First-principles data

Crystal; System; Functional; Result
α-Al2O3; Si_Al–C_Al complex, +1 charge state, S = 1/2, symmetry close to C3; HSE; "net spin magnetization summed over all Al sites 0.05 electrons; net spin magnetization summed over all C sites 0.68 electrons; net spin magnetization summed over all O sites 0.27 electrons; net spin magnetization summed over all Si sites 0.00 electrons"
wurtzite AlN; Y_Al–Ti_Al complex, charge state -1, S = 1, approximately Cs symmetry; HSE; "net spin magnetization summed over all Al sites 0.18 electrons; net spin magnetization summed over all N sites 0.26 electrons; net spin magnetization summed over all Ti sites 1.51 electrons; net spin magnetization summed over all Y sites 0.06 electrons"